DFT results

We ran HSE06 on Ga substituting for Zn in a sheet of SnZnSSe (1 in 9) (remark: doubtful: the run may have ended in a false, metastable or unconverged electronic or spin state) and found that its ionization potential is 4.05 eV. We ran PBEsol+D3 on the (010) surface of K5H3F2 [C2/m] (5.8 Å film) and found that its ionization potential is 3.15 eV.